With r2SCAN, we obtain for FeCuIr4Al8 (Pmmm) an average bond length from Cu to its 8 closest atoms of 2.549 angstrom.
Calculations on La2Cu5PdNi4 (Cmmm) with r2SCAN yield an average bond length from Cu to its 8 closest atoms of 2.506 angstrom.
Calculations on Ca6Cu2PdAu3 (Cmmm, #65) with r2SCAN yield an average bond length from Cu to its 8 closest atoms of 3.079 angstrom.
Calculations on Fr6Rb2Cu5Ag3 (Fmmm, #69) with r2SCAN yield an average bond length from Cu to its 8 closest atoms of 3.777 angstrom.
With r2SCAN, we obtain for Co4CuAgSn8 (C2/m, #12) an average bond length from Cu to its 8 closest atoms of 2.739 angstrom and an average bond length from Ag to its 8 closest atoms of 2.806 angstrom.
Calculations on BaPt2CuAu2 (Cccm, #66) with r2SCAN yield an average bond length from Cu to its 8 closest atoms of 2.740 angstrom.
Calculations on La2Cu3Pd3Ni4 (Cmmm, #65) with r2SCAN yield an average bond length from Cu to its 8 closest atoms of 2.552 angstrom.